DFT results

HSEsol predicts that CrNiSe2 in P-3m1 (+1.6% uniaxial strain along [1-100]) has a magnetic moment of 0.50 μ_B/atom.
DFT-PBE predicts that RbAuTe2 in P63/mmc (on the lattice of RbYTe2) has an electronic density of states near the Fermi level (within about 0.2 eV) of 1.176 states/eV per atom.
DFT-PBEsol predicts that A15 V3Ge in Pm-3n (remark: without LO-TO splitting) has a top zone-centre optical mode of 279 1/cm.
DFT-PBE gives BaPbFeBiO6 in F-43m (spins ferromagnetic) (remark: doubtful) an electronic density of states near the Fermi level (within about 0.4 eV) of 0.173 states/eV per atom and a spin polarization near the Fermi level of -63.04 %.
DFT-PBEsol predicts that CsCl-type AuCd (+2.4% biaxial strain in the (001) plane, other dimensions held) has a mean distance to the closest neighbouring atom of 2.921 Å, a minimum first-shell distance around Cd of 2.921 Å and a distance from cadmium to the furthest atom in its first coordination sphere of 2.921 Å.
DFT-PBEsol predicts that BaSrHfTiO6 in Pmmm (remark: doubtful: it includes the strain energy of another functional's geometry) has a ΔEf of -3.28 eV per atom.
DFT-PBE gives PbAl2Te4 in I422 a computed Eg^dir of 0.982 eV.
GW (G₀W₀@PBE) gives ZrHfO4 in P-4m2 (+2% biaxial strain in the (001) plane) a computed VBM–CBM gap of 5.41 eV.
DFT-r2SCAN gives HgMnTe2 in Cm a magnetic moment of 0.00 μ_B/atom.
DFT-PBEsol predicts that Ga6PAs2Sb3 in Pm (-0.5% uniaxial strain along [010]) has a length of lattice vector a of 7.179 Å, a cell parameter along the b axis of 4.125 Å, a cell parameter along the c axis of 10.15 Å, a density of 5.330 g cm⁻³, a mean distance to the closest neighbouring atom of 2.469 Å and a minimum first-shell distance around P of 2.349 Å.
DFT-PBE predicts that Nb4W2Co7 in R-3m has a ΔEf of -0.14 eV per atom.
DFT-PBEsol gives a sheet of GeSe (+1.6% uniaxial strain in its plane, at right angles to a shortest lattice vector, other dimensions held) (remark: doubtful) a directionally averaged hole effective mass (harmonic mean) of 1.661 m_e.
DFT-r2SCAN predicts that Cd4ZnTe5 in Imm2 has an average electron effective mass of 0.09 m_e.
DFT (LDA) gives SnSi4Ge5 in I-4m2 (remark: without LO-TO splitting) a top zone-centre optical mode of 404 1/cm.
MACE-MPA-0 (machine-learned potential) gives Ag2GeO2 in C2/c a G_Hill of 15.99 GPa, a modulus of elasticity (Hill average) of 43.43 GPa, an isotropic Poisson ratio (VRH) of 0.358, a vL (polycrystal) of 3.333 km/s, a polycrystalline transverse sound velocity of 1.568 km/s and a Debye temperature ΘD from the average sound velocity of 207.0 K.
DFT-r2SCAN predicts that GaVC2 in P3m1 (+4.5% uniaxial strain along [0001]) (remark: doubtful: it relaxed to a cell whose proportions differ from the given one's by over 8%) has an atomic volume of 12.3 Å^3/atom.